| Compound | Space group | Case | Functional | Result |
|---|---|---|---|---|
| WMoTe4 | P-3m1 | +2% biaxial strain in the (0001) plane, other dimensions held | rev-vdW-DF2 | average nearest-neighbor distance ⟨dNN⟩ 2.748 angstrom; distance from tungsten to the closest atom in its first coordination shell 2.750 angstrom; d_max from W to its first coordination shell 2.750 angstrom |
| GeSb2Se2Te2 | - | 2D sheet, uniaxial ε = +1.5% along the shortest lattice translation | GGA-PBEsol | average nearest-neighbor distance ⟨dNN⟩ 2.831 angstrom; vertical height h between the lowest and highest atoms 10.68 angstrom; distance from selenium to the closest atom in its first coordination shell 2.617 angstrom; d_max from Se to its first coordination shell 2.794 angstrom; resulting in-plane strain in the transverse direction -0.424 % |
| Ti2BiLiO6 | R3, no. 146 | (0001) biaxial strain, ε∥ = +3%, ε⊥ = 0 | GGA-PBEsol | average nearest-neighbor distance ⟨dNN⟩ 1.937 angstrom; distance from oxygen to the closest atom in its first coordination shell 1.859 angstrom; d_max from O to its first coordination shell 2.561 angstrom |
| MoW2NbS8 | Pmm2, no. 25 | (010) biaxial strain, ε∥ = +3%, ε⊥ = 0 | r²SCAN+D3(BJ) | average nearest-neighbor distance ⟨dNN⟩ 2.434 angstrom; distance from sulfur to the closest atom in its first coordination shell 2.421 angstrom; d_max from S to its first coordination shell 2.475 angstrom |
| ordered Ta0.5Nb0.5N | Pm, no. 6 | (001) biaxial strain, ε∥ = +2%, ε⊥ = 0 | GGA-PBE | average nearest-neighbor distance ⟨dNN⟩ 2.254 angstrom; distance from tantalum to the closest atom in its first coordination shell 2.236 angstrom; d_max from Ta to its first coordination shell 2.280 angstrom |
| MnSO4 | Cmcm | +2.4% uniaxial strain along [010], other dimensions held | GGA-PBE | average nearest-neighbor distance ⟨dNN⟩ 1.593 angstrom; distance from sulfur to the closest atom in its first coordination shell 1.475 angstrom; d_max from S to its first coordination shell 1.514 angstrom |
| ordered In0.2Ga0.8As | R3m, no. 160 | same cell size and shape as InGa4Sb5 | GGA-PBE | average nearest-neighbor distance ⟨dNN⟩ 2.691 angstrom; average of the 4 shortest interatomic distances from the As site 2.730 angstrom |
| CsPt2Se3 | R-3m | on the lattice of CsPt2S3 | r2SCAN meta-GGA | average nearest-neighbor distance ⟨dNN⟩ 2.621 angstrom; average of the 3 shortest interatomic distances from the Se site 2.453 angstrom |